Simulation summary

ZrHf3O8 (C222) was studied in PBEsol, where its average electron effective mass equals 0.61 mₑ.